Relaxed structures from a DFT study of an O vacancy near the interface of HfO2/SiO2 on Si(110)

They can include metastable forms and reference structures, such as a clean host or a free molecule. Learned potentials proposed many of the starting structures, and made any amorphous part.

A periodic cell (H4Hf34O129Si122), relaxed in r2SCAN:
289
Lattice="10.8885 0 0 0 11.549 0 -0.6497 0.8591 35.8661" pbc="T T T"
Si 2.4 5.836 0.156
Si 8.017 5.989 0.234
Si 6.703 7.961 0.246
Si 2.539 9.855 0.242
Si 6.759 3.944 0.318
Si 1.185 7.895 0.313
Si 7.906 10.016 0.336
Si 1.222 0.213 0.547
Si 6.5 0.354 0.525
Si 8.099 2.033 0.504
Si 2.582 2.117 0.455
Si 1.104 3.924 0.519
Si 3.923 5.949 2.068
Si 9.332 5.964 2.24
Si 5.3 7.895 2.17
Si 3.884 9.789 2.213
Si 5.355 4.057 2.25
Si 10.723 7.898 2.274
Si 9.326 9.834 2.265
Si 5.179 0.192 2.399
Si 10.756 0.157 2.437
Si 9.43 2.087 2.405
Si 3.931 2.168 2.361
Si 10.692 4.041 2.427
Si 2.588 5.974 4.103
Si 6.612 7.879 4.148
Si 6.636 0.173 4.242
Si 7.98 2.108 4.246
Si 6.656 4.061 4.209
Si 8.006 5.983 4.184
Si 1.185 7.878 4.203
Si 2.562 9.782 4.188
Si 7.989 9.794 4.207
Si 1.242 0.174 4.29
Si 2.541 2.146 4.255
Si 1.202 4.077 4.292
Si 10.717 0.183 6.15
Si 3.929 2.126 6.149
Si 5.281 4.053 6.12
Si 3.908 5.969 6.086
Si 9.354 5.978 6.12
Si 5.276 7.88 6.085
Si 10.736 7.883 6.146
Si 3.93 9.802 6.118
Si 9.353 9.801 6.142
Si 5.275 0.188 6.151
Si 9.362 2.119 6.165
Si 10.718 4.058 6.207
Si 6.632 4.043 8.048
Si 7.984 5.976 8.027
Si 6.604 7.882 8.02
Si 1.22 11.734 8.023
Si 6.624 0.196 8.076
Si 2.568 2.122 8.07
Si 7.995 2.121 8.093
Si 1.203 4.041 8.131
Si 2.572 5.956 8.062
Si 1.221 7.896 8.062
Si 2.578 9.814 8.058
Si 7.971 9.801 8.067
Si 9.413 5.99 9.891
Si 5.237 7.883 9.94
Si 10.697 11.72 9.868
Si 3.881 2.132 10.028
Si 9.398 2.111 10.001
Si 5.302 4.022 9.992
Si 3.91 5.926 10.027
Si -0.142 7.913 9.976
Si 3.901 9.822 10.027
Si 9.345 9.812 9.986
Si 5.258 11.748 9.995
Si -0.168 4.063 10.064
Si 6.855 4.019 11.785
Si 8.08 6.003 11.775
Si 6.696 7.88 11.761
Si 1.114 11.722 11.761
Si 2.358 2.163 11.865
Si 1.244 7.86 11.887
Si 6.641 11.762 11.889
Si 8.095 2.045 11.96
Si 2.543 5.931 11.989
Si 2.519 9.835 11.971
Si 8.02 9.827 11.952
Si 1.019 4.067 12.127
Si 5.377 4.083 13.509
Si 3.829 2.331 13.615
Si 5.127 0.414 13.662
Si 5.394 7.99 13.668
Si -0.133 11.713 13.719
Si 4.08 5.995 13.794
Si 9.265 6.021 13.78
Si -0.077 7.804 13.795
Si 4.082 9.887 13.763
Si 9.476 9.686 13.857
Si 9.211 1.9 14.082
Si 10.391 4.004 14.119
O 1.245 11.883 14.671
H 5.804 0.688 14.932
H 8.266 6.22 14.867
O 6.379 8.309 14.941
O 3.309 2.788 15.153
O 5.668 3.949 15.176
O 0.793 7.897 15.224
O 3.537 5.475 15.299
O 8.788 9.253 15.31
O 8.213 1.492 15.352
O 3.8 9.586 15.377
O 0.122 4.261 15.655
Si 4.156 4.036 15.842
Si 7.289 9.187 15.942
O 6.902 10.761 16.063
Si 1.315 11.624 16.255
O 0.437 10.276 16.465
Si 7.707 0.534 16.592
Si 0.848 8.714 16.611
Si 3.425 9.874 16.902
O 2.774 11.363 16.896
O 0.709 1.334 17.005
Si -0.303 4.548 17.175
O 9.235 5.443 17.339
O 2.332 8.72 17.273
O 4.146 3.943 17.436
O 7.126 8.474 17.367
O 9.008 11.591 17.439
O 6.705 1.288 17.63
O -0.174 8.124 17.69
O 0.888 5.326 17.948
O 10.313 3.196 18.029
O 4.513 9.851 18.103
Si 0.55 2.103 18.396
Si 8.488 5.874 18.692
O 6.904 6.006 18.688
O 1.934 2.645 19.027
Si 7.103 1.538 19.237
O 8.877 7.428 19.206
Hf 3.659 3.925 19.315
Si 10.401 8.057 19.254
Hf 6.768 8.159 19.257
Hf 9.325 11.295 19.343
O 6.88 3.154 19.397
Si 1.107 5.552 19.549
O 0.108 1.068 19.605
O 4.542 7.751 19.581
Si 4.21 9.37 19.646
O 7.822 9.93 19.625
O 2.691 5.575 19.771
O 8.876 5.025 20.027
O 0.491 6.998 19.971
O 10.42 9.457 20.049
O 2.89 9.999 20.277
O 5.997 0.943 20.371
O 0.458 4.414 20.474
O 4.949 4.935 20.545
O 5.554 9.656 20.548
Hf 6.917 4.624 20.694
O 3.571 2.515 20.761
O 6.674 6.877 21.023
Hf 1.792 1.412 21.07
Hf 7.006 10.861 21.395
O 9.051 11.418 21.437
Hf 4.524 6.759 21.477
Hf 10.051 4.891 21.92
O 0.75 11.221 21.956
Hf 4.864 1.856 22.106
O 6.4 3.136 22.088
O 9.583 7.408 22.133
O 3.066 8.029 22.061
O 3.212 11.993 22.131
Hf 10.005 9.476 22.21
Hf 2.484 10.023 22.296
O 7.835 9.244 22.416
O 7.996 5.122 22.515
O 1.119 2.217 22.69
O 9.535 3.095 22.731
O 3.409 5.625 22.792
Hf 7.724 7.202 22.821
O 5.749 11.686 22.756
O 0.591 5.58 22.991
O 0.915 8.821 23.047
Hf 10.125 0.989 23.146
O 5.615 7.41 23.178
Hf 1.8 7.011 23.495
O 3.759 2.917 23.641
Hf 7.639 3.073 23.729
O 8.26 1.183 23.763
O 9.71 10.588 23.829
O 3.791 9.951 23.913
O 6 4.713 24.472
Hf 4.026 4.813 24.493
O 6.009 1.864 24.711
Hf 1.996 2.268 24.684
Hf 4.912 8.442 24.734
Hf 5.046 11.559 24.68
O 8.316 6.802 24.782
O 6.369 9.98 24.754
O 0.246 1.164 24.909
O 3.335 7.084 24.89
O 3.218 0.761 25.287
O 2.124 4.234 25.268
O 0.693 6.767 25.388
Hf 8.333 10.428 25.475
O 7.961 3.532 25.674
O 9.859 9.217 25.968
Hf 7.152 5.46 26.058
O 5.87 7.082 26.104
Hf 9.827 7.322 26.137
O 8.902 12.011 26.405
Hf 6.45 2.331 26.688
O 3.919 5.4 26.676
O 4.541 9.248 26.709
O 5.413 11.795 26.693
Hf 1.8 5.642 26.795
O 1.623 2.015 26.856
Hf -0.062 12.064 26.979
O 4.413 2.536 27.178
O 7.475 9.73 27.17
O 8.61 6.117 27.34
Hf 3.283 0.772 27.425
O 6.229 4.27 27.403
O 1.747 10.83 27.36
O 0.167 4.667 27.565
Hf 4.458 7.331 27.553
O 2.443 7.525 27.636
O -0.146 7.436 28.013
Hf 5.825 10.172 28.007
Hf 1.113 9.04 28.265
O -0.424 1.732 28.423
Hf 4.418 4.152 28.415
O -0.513 10.453 28.436
O 6.848 1.758 28.509
O 2.473 4.515 28.47
Hf 1.04 3.02 28.675
Hf 9.798 5.666 28.991
O 5.412 8.474 29.015
O 4.328 11.419 29.026
O 4.892 6.029 29.093
O 2.635 1.797 29.254
O 7.982 11.307 29.561
O 8.267 4.633 29.742
Si 9.446 10.624 29.763
Si 7.311 1.197 29.933
O 0.2 4.307 30.125
O 1.732 8.971 30.079
O 9.085 9.157 30.246
O 4.672 3.279 30.317
Hf 4.106 1.127 30.597
O 8.373 2.183 30.622
O 9.773 6.758 30.645
Hf 5.366 7.171 30.705
O -0.559 11.448 30.832
O 6.042 0.931 30.892
Si 8.183 3.733 31.074
O 7.236 7.464 31.125
Si 8.787 7.898 31.194
O 3.984 8.368 31.385
Si 2.388 8.456 31.488
O 0.41 2.266 31.613
Si 0.058 3.856 31.697
Si 5.189 4.005 31.723
O 4.817 5.55 31.769
O 6.79 3.867 31.874
O 1.789 6.999 31.87
Si -0.264 0.852 32.088
O 9.4 4.066 32.115
O 3.273 11.734 32.104
O 1.11 4.62 32.656
O 9.067 8.391 32.712
O 1.989 9.457 32.683
O 4.428 3.03 32.803
O 9.255 1.087 32.911
Si 2.254 10.989 33.119
O 0.819 11.717 33.055
Si 1.285 6.167 33.153
O -0.183 6.608 33.64
Si 9.596 7.691 34.05
Si 4.349 3.014 34.434
O 2.272 6.392 34.443
Si 8.962 1.135 34.49
O 2.726 10.945 34.681
O 8.403 6.912 34.818
O 8.139 2.474 34.907
O 2.803 3.035 34.907
O 5.111 4.372 34.921
H 5.147 8.805 34.923
O 8.191 11.311 34.902
O 5.029 1.652 35.002
O -0.62 8.825 34.989
O -0.496 1.254 35.196
H -0.495 4.609 35.249

A periodic cell (H4Hf34O129Si122, charge +2), relaxed in HSE06:
289
Lattice="10.8885 0 0 0 11.549 0 -0.6497 0.8591 35.8661" pbc="T T T"
Si 2.393 5.835 0.192
Si 6.762 3.947 0.336
Si 8.007 6.001 0.26
Si 1.182 7.893 0.334
Si 6.702 7.973 0.276
Si 2.534 9.854 0.261
Si 7.91 10.026 0.355
Si 6.51 0.365 0.546
Si 8.109 2.041 0.53
Si 2.58 2.119 0.494
Si 1.224 0.213 0.57
Si 1.106 3.926 0.564
Si 3.929 5.952 2.089
Si 5.301 7.9 2.195
Si 3.892 9.794 2.224
Si 5.356 4.059 2.267
Si 9.332 5.972 2.259
Si 10.718 7.907 2.288
Si 9.327 9.843 2.282
Si 5.183 0.198 2.417
Si 9.43 2.097 2.434
Si 3.935 2.171 2.391
Si 10.752 0.167 2.455
Si 10.688 4.052 2.462
Si 2.592 5.982 4.119
Si 6.657 4.069 4.224
Si 8.005 5.99 4.2
Si 1.19 7.886 4.209
Si 6.615 7.886 4.169
Si 2.566 9.79 4.194
Si 7.989 9.801 4.219
Si 1.247 0.182 4.302
Si 6.639 0.179 4.257
Si 7.976 2.116 4.264
Si 2.541 2.154 4.278
Si 1.208 4.087 4.316
Si 5.282 4.062 6.134
Si 3.913 5.978 6.1
Si 9.358 5.986 6.13
Si 5.28 7.888 6.104
Si 10.738 7.891 6.147
Si 3.935 9.81 6.123
Si 9.361 9.808 6.144
Si 5.276 0.196 6.159
Si 10.72 0.192 6.158
Si 3.934 2.135 6.168
Si 9.369 2.129 6.169
Si 10.719 4.068 6.222
Si 1.227 0.195 8.029
Si 7.992 5.982 8.037
Si 6.615 7.89 8.034
Si 6.636 0.205 8.074
Si 2.568 2.135 8.084
Si 8 2.134 8.087
Si 1.207 4.053 8.142
Si 6.638 4.054 8.058
Si 2.575 5.966 8.07
Si 1.226 7.903 8.057
Si 2.579 9.822 8.055
Si 7.979 9.81 8.065
Si 9.418 5.996 9.903
Si 5.24 7.889 9.948
Si 10.704 11.735 9.874
Si 3.889 2.147 10.035
Si 9.411 2.128 9.981
Si 5.305 4.036 10.003
Si 3.915 5.936 10.033
Si -0.134 7.915 9.968
Si 3.91 9.832 10.014
Si 9.359 9.819 9.975
Si 5.254 11.763 9.977
Si -0.151 4.074 10.08
Si 6.85 4.044 11.803
Si 8.087 6.018 11.79
Si 6.681 7.882 11.784
Si 1.129 11.743 11.764
Si 8.084 2.068 11.912
Si 2.406 2.164 11.902
Si 1.266 7.862 11.864
Si 2.511 9.848 11.939
Si 7.989 9.837 11.904
Si 6.641 11.777 11.858
Si 2.576 5.941 12.011
Si 1.064 4.075 12.134
Si 5.406 4.087 13.567
Si 5.155 0.374 13.652
Si 3.879 2.322 13.669
Si -0.087 7.852 13.734
Si 5.37 8.015 13.693
Si 4.031 9.888 13.741
Si -0.156 11.707 13.693
Si 4.096 5.987 13.843
Si 9.295 6.04 13.784
Si 9.436 9.697 13.772
Si 9.249 1.951 13.976
Si 10.444 4.033 14.107
O 1.153 11.832 14.743
H 5.899 0.489 14.928
H 8.314 6.23 14.89
O 6.314 8.456 14.973
O 3.345 2.766 15.207
O 5.688 3.952 15.245
O 0.744 8.075 15.177
O 8.233 1.547 15.276
O 8.792 9.239 15.252
O 3.551 5.463 15.353
O 3.699 9.666 15.363
O 0.151 4.223 15.674
Si 4.169 4.026 15.887
Si 7.342 9.175 15.957
O 7.135 10.763 16.309
Si 1.206 11.653 16.324
Si 7.508 0.752 16.45
Si 0.734 8.796 16.598
O 0.252 10.365 16.659
Si 3.328 9.907 16.884
O 2.662 11.386 16.955
O 0.613 1.371 17.072
Si -0.234 4.557 17.185
O 6.309 1.468 17.328
O 9.303 5.449 17.349
O 2.214 8.783 17.265
O 7.169 8.408 17.355
O 4.117 3.912 17.497
O -0.277 8.101 17.625
O 8.528 0.934 17.873
O 0.972 5.335 17.951
O 10.347 3.265 18.122
O 4.437 9.86 18.066
Si 0.489 2.094 18.487
Si 7.174 1.689 18.696
Si 8.535 5.83 18.694
O 6.947 5.958 18.672
O 1.885 2.565 19.174
O 7.023 3.164 19.209
O 8.908 7.365 19.246
Hf 6.78 8.08 19.225
Si 10.395 8.061 19.198
Hf 3.584 3.874 19.347
Si 1.155 5.636 19.543
Hf 9.256 11.19 19.456
O 4.579 7.827 19.637
Si 4.232 9.443 19.631
O 7.917 9.754 19.615
O 0.009 1.038 19.653
O 2.732 5.607 19.825
O 0.576 7.103 19.91
O 7.271 0.692 19.965
O 8.877 4.968 20.029
O 10.446 9.484 19.971
O 2.964 10.106 20.339
O 5.608 9.822 20.43
O 0.474 4.534 20.475
O 4.943 4.854 20.518
Hf 6.913 4.587 20.64
O 3.701 2.382 20.755
O 6.646 6.787 20.998
Hf 1.814 1.323 21.114
O 9.119 11.321 21.413
Hf 4.47 6.701 21.461
Hf 7.021 10.786 21.486
Hf 10.056 4.881 21.925
O 6.383 3.03 21.956
O 3.062 8.025 22.046
O 0.775 11.178 21.951
O 9.585 7.33 22.12
Hf 10.045 9.411 22.209
Hf 2.507 10.003 22.341
Hf 4.71 2.029 22.432
O 7.87 9.176 22.381
O 3.183 12.036 22.353
O 7.952 5.047 22.474
O 5.698 11.773 22.584
O 1.085 2.191 22.665
O 9.528 3.07 22.729
O 3.376 5.631 22.817
Hf 7.706 7.126 22.788
O 0.574 5.548 23.025
O 0.927 8.796 23.048
O 5.614 7.409 23.128
Hf 10.14 0.969 23.165
Hf 1.789 6.979 23.507
Hf 7.62 3.027 23.634
O 8.221 1.133 23.652
O 3.605 3.058 23.738
O 9.712 10.547 23.788
O 3.803 9.908 23.934
O 5.922 4.706 24.442
O 5.855 1.873 24.529
Hf 3.968 4.937 24.619
O 6.385 9.987 24.629
Hf 5.008 11.508 24.626
O 8.302 6.732 24.732
Hf 4.964 8.403 24.741
Hf 1.927 2.307 24.778
O 0.203 1.173 24.918
O 3.362 7.089 24.866
O 3.202 0.788 25.28
O 2.067 4.277 25.367
O 0.715 6.753 25.381
Hf 8.331 10.367 25.463
O 7.866 3.456 25.59
O 9.834 9.141 25.932
Hf 7.131 5.405 26.026
O 5.849 7.032 26.084
Hf 9.822 7.252 26.101
O 8.908 11.953 26.355
Hf 6.346 2.306 26.622
O 5.449 11.796 26.6
O 3.854 5.442 26.736
O 4.586 9.245 26.68
O 1.575 1.991 26.878
Hf 1.719 5.662 26.916
Hf -0.091 12.039 27.009
O 7.435 9.669 27.097
O 4.356 2.531 27.175
O 6.165 4.248 27.344
O 8.595 6.068 27.294
Hf 3.239 0.757 27.424
O 1.707 10.809 27.368
O 0.123 4.607 27.608
Hf 4.458 7.345 27.576
O 2.457 7.559 27.667
O -0.089 7.328 27.944
Hf 5.841 10.172 28.012
Hf 1.077 9.018 28.286
O -0.457 1.705 28.435
O 6.831 1.801 28.428
Hf 4.393 4.152 28.445
O 10.328 10.409 28.441
O 2.442 4.473 28.514
Hf 0.992 2.994 28.75
Hf 9.736 5.635 29.01
O 5.426 8.482 29.009
O 4.322 11.414 28.961
O 4.893 6.026 29.091
O 2.6 1.744 29.247
O 7.933 11.325 29.433
O 8.207 4.626 29.756
Si 9.375 10.624 29.752
Si 7.28 1.214 29.854
O 0.151 4.328 30.143
O 1.651 8.936 30.098
O 4.622 3.257 30.331
O 8.941 9.194 30.263
Hf 4.079 1.098 30.59
O 8.328 2.177 30.582
O 9.705 6.813 30.578
Hf 5.335 7.153 30.735
O 6.017 0.91 30.799
O 10.234 11.464 30.815
Si 8.135 3.712 31.081
O 7.187 7.46 31.186
Si 8.729 7.918 31.216
O 3.924 8.343 31.334
O 0.364 2.267 31.545
Si 2.335 8.429 31.504
Si 0.014 3.854 31.714
Si 5.147 3.98 31.749
O 4.787 5.527 31.759
O 6.745 3.832 31.871
O 1.748 6.978 31.9
Si -0.303 0.856 32.07
O 9.353 4.049 32.111
O 3.276 11.7 32.089
O 1.067 4.602 32.67
O 9.075 8.388 32.716
O 1.978 9.448 32.684
O 4.398 3.022 32.832
O 9.25 1.114 32.926
O 0.817 11.719 32.975
Si 2.239 10.981 33.114
Si 1.247 6.148 33.191
O -0.228 6.577 33.647
Si 9.582 7.689 34.069
Si 8.978 1.135 34.518
Si 4.347 3.018 34.474
O 2.235 6.381 34.467
O 2.68 10.954 34.675
O 8.373 6.941 34.829
O 5.124 4.373 34.932
O 8.192 11.32 34.917
O 5.034 1.658 35.024
O 8.181 2.479 34.951
O 2.808 3.046 34.951
O -0.602 8.809 34.99
H 5.149 8.819 34.951
O -0.461 1.212 35.184
H -0.488 4.617 35.29

A periodic cell (H4Hf34O129Si122, charge +2), relaxed in HSE06:
289
Lattice="10.8885 0 0 0 11.549 0 -0.6497 0.8591 35.8661" pbc="T T T"
Si 2.396 5.839 0.19
Si 6.767 3.952 0.338
Si 8.011 6.006 0.26
Si 1.185 7.897 0.331
Si 6.705 7.978 0.277
Si 2.537 9.859 0.258
Si 7.914 10.031 0.355
Si 6.514 0.37 0.546
Si 8.114 2.045 0.531
Si 2.585 2.124 0.492
Si 1.228 0.218 0.57
Si 1.108 3.93 0.564
Si 3.932 5.957 2.089
Si 5.303 7.905 2.195
Si 3.894 9.799 2.223
Si 5.359 4.064 2.268
Si 9.335 5.977 2.26
Si 10.721 7.912 2.289
Si 9.331 9.849 2.283
Si 5.186 0.203 2.416
Si 9.433 2.102 2.438
Si 3.937 2.176 2.392
Si 10.756 0.172 2.457
Si 10.691 4.056 2.463
Si 2.594 5.987 4.12
Si 6.659 4.074 4.227
Si 8.007 5.996 4.202
Si 1.192 7.891 4.211
Si 6.617 7.891 4.17
Si 2.568 9.795 4.195
Si 7.991 9.806 4.22
Si 1.249 0.187 4.307
Si 6.641 0.184 4.256
Si 7.979 2.121 4.27
Si 2.543 2.16 4.28
Si 1.21 4.092 4.318
Si 5.284 4.068 6.136
Si 3.914 5.983 6.103
Si 9.359 5.992 6.133
Si 5.281 7.894 6.106
Si 3.936 9.816 6.125
Si 9.362 9.814 6.147
Si 5.277 0.202 6.158
Si 10.721 0.198 6.165
Si 3.934 2.141 6.17
Si 9.368 2.134 6.18
Si 10.719 4.073 6.225
Si 10.74 7.896 6.152
Si 1.226 0.202 8.039
Si 7.993 5.989 8.043
Si 6.615 7.896 8.037
Si 6.636 0.212 8.072
Si 2.567 2.143 8.087
Si 8.001 2.14 8.103
Si 1.204 4.059 8.145
Si 6.638 4.06 8.062
Si 2.574 5.969 8.073
Si 1.228 7.909 8.064
Si 2.579 9.829 8.059
Si 7.98 9.816 8.068
Si 9.42 6.005 9.908
Si 5.233 7.891 9.947
Si 10.705 11.742 9.888
Si 9.41 2.133 10.005
Si 3.886 2.154 10.038
Si 5.309 4.041 10.008
Si 3.911 5.939 10.038
Si -0.132 7.924 9.976
Si 3.908 9.838 10.019
Si 9.359 9.825 9.979
Si 5.25 11.772 9.97
Si -0.151 4.08 10.086
Si 6.865 4.044 11.803
Si 8.091 6.027 11.796
Si 6.669 7.881 11.782
Si 1.13 11.753 11.783
Si 6.638 11.786 11.845
Si 2.407 2.173 11.912
Si 1.259 7.877 11.883
Si 7.966 9.838 11.891
Si 2.512 9.86 11.947
Si 8.095 2.063 11.953
Si 2.569 5.954 12.018
Si 1.063 4.083 12.14
Si 5.168 0.388 13.643
Si 5.412 4.108 13.551
Si 3.894 2.336 13.667
Si -0.107 7.874 13.75
Si 5.365 8.032 13.694
Si 4.035 9.911 13.745
Si -0.166 11.669 13.705
Si 4.099 6.003 13.839
Si 9.293 6.043 13.796
Si 9.393 9.697 13.761
Si 9.266 1.931 14.035
Si 10.442 4.031 14.113
O 1.116 11.653 14.793
H 5.951 0.504 14.892
H 8.305 6.231 14.896
O 6.314 8.479 14.969
O 3.368 2.778 15.207
O 5.708 3.974 15.223
O 0.703 8.172 15.196
O 3.563 5.473 15.348
O 8.776 9.288 15.268
O 8.315 1.52 15.387
O 3.718 9.709 15.372
O 0.153 4.238 15.674
Si 4.195 4.04 15.879
Si 7.324 9.199 15.97
O 7.097 10.779 16.347
Si 1.177 11.619 16.381
Si 7.502 0.758 16.529
Si 0.729 8.801 16.656
Si 3.343 9.916 16.895
O 0.208 10.37 16.873
O 0.607 1.403 17.019
O 2.641 11.378 17.002
Si -0.251 4.552 17.183
O 6.286 1.534 17.305
O 9.29 5.452 17.342
O 7.166 8.398 17.349
O 2.231 8.784 17.259
O 4.167 3.934 17.485
O -0.216 8.012 17.671
O 8.415 0.868 18.05
O 0.954 5.307 17.967
O 10.336 3.251 18.109
O 4.457 9.853 18.068
Si 0.533 2.121 18.448
Si 8.519 5.834 18.684
O 6.935 5.965 18.674
Si 7.013 1.673 18.766
O 1.936 2.597 19.1
O 7.07 3.18 19.224
O 8.891 7.38 19.245
Si 10.418 7.967 19.237
Hf 6.794 8.111 19.231
Hf 3.636 3.874 19.335
Hf 9.464 11.088 19.365
O 7.939 9.863 19.516
O 0.113 1.028 19.601
Si 1.143 5.527 19.568
O 4.553 7.776 19.597
Si 4.244 9.396 19.623
O 2.718 5.553 19.832
O 6.643 0.75 20.006
O 8.9 5 20.025
O 0.526 6.971 19.985
O 10.509 9.396 19.996
O 2.994 10.084 20.336
O 5.648 9.689 20.427
O 0.474 4.406 20.489
O 4.964 4.873 20.518
Hf 6.931 4.601 20.639
O 3.698 2.394 20.756
O 6.661 6.809 20.99
Hf 1.832 1.351 21.09
O 9.089 11.439 21.242
Hf 7.014 10.852 21.38
Hf 4.492 6.712 21.456
Hf 10.071 4.903 21.922
O 0.756 11.178 21.919
O 6.391 3.059 21.963
O 3.066 8.025 22.042
O 9.617 7.339 22.148
Hf 10.056 9.412 22.207
O 7.901 9.191 22.275
Hf 2.511 10.009 22.332
O 3.179 12.026 22.315
Hf 4.753 1.994 22.4
O 7.967 5.076 22.468
O 5.697 11.724 22.608
O 1.099 2.189 22.656
O 9.557 3.118 22.759
O 3.404 5.632 22.808
Hf 7.716 7.164 22.773
O 0.622 5.552 22.989
Hf 10.145 1 23.139
O 5.626 7.411 23.126
O 0.933 8.809 23.061
Hf 1.809 6.987 23.498
O 8.221 1.172 23.574
Hf 7.632 3.064 23.631
O 3.638 3.03 23.709
O 9.666 10.587 23.727
O 3.806 9.904 23.93
O 5.945 4.701 24.434
O 5.878 1.861 24.53
Hf 3.988 4.914 24.592
O 6.401 9.958 24.635
Hf 5.031 11.494 24.627
Hf 1.949 2.29 24.75
O 8.298 6.759 24.727
Hf 4.966 8.397 24.737
O 0.211 1.17 24.894
O 3.368 7.076 24.867
O 3.219 0.775 25.269
O 2.088 4.258 25.338
O 0.713 6.739 25.37
Hf 8.331 10.357 25.464
O 7.884 3.461 25.593
O 9.859 9.154 25.879
Hf 7.141 5.412 26.023
O 5.854 7.032 26.084
Hf 9.83 7.263 26.09
O 8.909 11.96 26.326
Hf 6.366 2.302 26.613
O 5.479 11.788 26.6
O 3.871 5.428 26.718
O 4.59 9.243 26.676
O 1.584 1.985 26.858
Hf 1.742 5.646 26.882
Hf -0.086 12.042 26.988
O 7.458 9.659 27.107
O 4.372 2.52 27.166
O 6.177 4.247 27.335
O 8.609 6.069 27.281
Hf 3.247 0.753 27.413
O 1.711 10.81 27.355
O 0.138 4.622 27.596
Hf 4.458 7.338 27.569
O 2.452 7.545 27.654
O -0.114 7.367 27.941
Hf 5.851 10.166 28.008
Hf 1.084 9.021 28.279
O -0.454 1.712 28.41
O 6.839 1.809 28.427
Hf 4.407 4.145 28.431
O 10.332 10.417 28.427
O 2.455 4.461 28.489
Hf 0.999 2.996 28.732
Hf 9.749 5.645 28.999
O 5.427 8.477 29.001
O 4.329 11.409 28.953
O 4.893 6.022 29.083
O 2.602 1.739 29.234
O 7.935 11.324 29.427
O 8.223 4.628 29.739
Si 9.381 10.628 29.742
Si 7.285 1.215 29.849
O 0.164 4.329 30.13
O 1.663 8.937 30.091
O 4.622 3.254 30.326
O 8.956 9.196 30.258
Hf 4.083 1.096 30.579
O 8.335 2.177 30.577
O 9.713 6.812 30.576
Hf 5.341 7.151 30.727
O 6.021 0.91 30.794
O 10.237 11.472 30.805
Si 8.144 3.715 31.066
O 7.194 7.464 31.172
Si 8.736 7.92 31.21
O 3.933 8.341 31.331
O 0.369 2.27 31.541
Si 2.343 8.432 31.499
Si 0.022 3.858 31.702
Si 5.152 3.98 31.74
O 4.791 5.527 31.752
O 6.752 3.838 31.852
O 1.752 6.983 31.898
Si -0.301 0.86 32.064
O 9.36 4.055 32.097
O 3.279 11.707 32.084
O 1.071 4.607 32.662
O 9.077 8.387 32.712
O 1.987 9.452 32.678
O 4.408 3.027 32.831
O 9.255 1.118 32.925
O 0.818 11.719 32.968
Si 2.242 10.986 33.108
Si 1.25 6.151 33.187
O -0.225 6.579 33.646
Si 9.584 7.691 34.066
Si 8.983 1.139 34.516
Si 4.354 3.024 34.472
O 2.237 6.384 34.465
O 2.681 10.96 34.67
O 8.375 6.945 34.829
O 5.129 4.378 34.933
O 8.196 11.325 34.917
O 5.04 1.663 35.024
O 8.187 2.483 34.954
O 2.814 3.052 34.95
O -0.6 8.812 34.987
H 5.153 8.824 34.951
O -0.456 1.214 35.184
H -0.487 4.621 35.291
